Q: What does HSE06 hybrid DFT give for K2TiF6 (potassium fluorotitanate) (P-3m1, trigonal)?
A: The formation energy is -3.40 eV/atom.

Q: What does r2SCAN meta-GGA give for AlB2-type lutetium diboride (NSP calculation)?
A: The formation energy is -0.77 eV/atom.